Simulation summary

With r2SCAN, we obtain for Hf2TiNb4C5 (space group P-3m1) a formation energy of -0.82 eV/atom.